Computed values

| crystal | case | method | remark | mean Cl-Au ICOHP (added Cl bonded to 1 Au) [eV] | mean Cl-Au bond order ICOBI (added Cl bonded to 1 Au) |
|---|---|---|---|---|---|
| initially clean Au(111) after adsorption of 13.7 Cl atoms per nm² | surface unit cell of 0.87 nm² | r²SCAN+rVV10 | a rebuilt layer, which a real surface needn't reach; from a provisional projection | -3.14 | 0.56 |